First-principles data

Mo in Im-3m, free-standing (111) slab, 0.46 nm thick,, 5-layer slab at 300 K, current in the [1-21] direction
functional: RPBE on rescaled r²SCAN geometries
remark: not checked against measurements; very sensitive to the Fermi level
ballistic conductance per width (Fermi level shifted by -0.2 eV): 4.09 G₀/nm
ballistic conductance per width (Fermi level shifted by -0.1 eV): 4.59 G₀/nm
ballistic conductance per width (Fermi level shifted by +0.1 eV): 0.954 G₀/nm
ballistic conductance per width (Fermi level shifted by +0.2 eV): 1.27 G₀/nm

Ir in Fm-3m, free-standing (110) slab, 0.68 nm thick,, thickness: 5 atomic layers, top-side adsorbate: ordered N at 9.5 atoms/nm², temperature: 300 K, transport direction: [1-10]
functional: r²SCAN
remark: not checked against measurements; the adsorbed layer is unstable against desorbing as molecules
ballistic conductance per width (Fermi level shifted by -0.2 eV): 11.1 G₀/nm
ballistic conductance per width (Fermi level shifted by -0.1 eV): 11.0 G₀/nm
ballistic conductance per width (Fermi level shifted by +0.1 eV): 12.4 G₀/nm
ballistic conductance per width (Fermi level shifted by +0.2 eV): 12.9 G₀/nm

Al3Sc in Pm-3m, free-standing 0.43 nm thick (110) film, 3 atomic layers, both faces Al-terminated, 300 K, current along [001]
functional: RPBE on rescaled r²SCAN geometries
remark: not checked against measurements; functionals differ widely on its moments
ballistic conductance per width: 4.54 G₀/nm
ballistic conductance per cross-sectional area: 0.803 ×10¹⁵ S/m²
ratio to the bulk's ballistic conductance per area: 1.40
ratio to the bulk's conductivity (at the same constant relaxation time): 1.09
share of the ballistic conductance in the better-conducting spin channel: 51 %

MoSi2 in I4/mmm, free-standing (101) slab, 0.59 nm thick,, slab of 6 atomic planes cleaved to leave Si 0.99 Å above the underlying Mo plane on each face, conduction along [010] at 300 K
functional: RPBE on rescaled r²SCAN geometries
remark: not checked against measurements
ballistic conductance per width (Fermi level shifted by -0.2 eV): 5.72 G₀/nm
ballistic conductance per width (Fermi level shifted by -0.1 eV): 5.29 G₀/nm
ballistic conductance per width (Fermi level shifted by +0.1 eV): 4.67 G₀/nm
ballistic conductance per width (Fermi level shifted by +0.2 eV): 4.41 G₀/nm

CoSi2 in Fm-3m, free-standing (111) slab, 1.84 nm thick,, 18 atomic layers, Si termination top and bottom, bulk-truncated d12(Si–Co) = 0.77 Å, ordered H adatoms (8.2 nm⁻²) on the top face only, 300 K, I ∥ [10-1]
functional: RPBE on rescaled r²SCAN geometries
remark: not checked against measurements
ballistic conductance per width: 16.0 G₀/nm
ballistic conductance per cross-sectional area: 0.665 ×10¹⁵ S/m²
ratio to the bulk's ballistic conductance per area: 0.849
ratio to the bulk's conductivity (at the same constant relaxation time): 0.660
ratio to the clean film's ballistic conductance (along the same crystal direction): 0.835

Ru in P63/mmc, free-standing (0001) slab, 1.07 nm thick,, thickness: 5 atomic layers, top-side adsorbate: ordered N at 7.9 atoms/nm², temperature: 300 K, transport direction: [1-100]
functional: RPBE on rescaled r²SCAN geometries
remark: not checked against measurements
ballistic conductance per width: 18.5 G₀/nm
ballistic conductance per cross-sectional area: 1.33 ×10¹⁵ S/m²
ratio to the bulk's ballistic conductance per area: 0.963
ratio to the bulk's conductivity (at the same constant relaxation time): 0.648
ratio to the clean film's ballistic conductance (along the same crystal direction): 0.778

AlNi in Pm-3m, free-standing (100) slab, 0.72 nm thick,, conduction along [010] at 300 K, ordered array of 6.1 fluorine adatoms per nm² on the upper face of 5 atomic layers ending in aluminum on both sides
functional: PBEsol on rescaled r²SCAN geometries
remark: not checked against measurements
ballistic conductance per width (Fermi level shifted by -0.2 eV): 8.96 G₀/nm
ballistic conductance per width (Fermi level shifted by -0.1 eV): 7.82 G₀/nm
ballistic conductance per width (Fermi level shifted by +0.1 eV): 8.72 G₀/nm
ballistic conductance per width (Fermi level shifted by +0.2 eV): 8.88 G₀/nm

Pt in Fm-3m, free-standing (111) slab, 0.68 nm thick,, 3-layer slab at 300 K, current in the [1-21] direction
functional: RPBE on rescaled PBEsol geometries
remark: not checked against measurements
ballistic conductance per width (Fermi level shifted by -0.2 eV): 17.3 G₀/nm
ballistic conductance per width (Fermi level shifted by -0.1 eV): 17.5 G₀/nm
ballistic conductance per width (Fermi level shifted by +0.1 eV): 13.9 G₀/nm
ballistic conductance per width (Fermi level shifted by +0.2 eV): 13.6 G₀/nm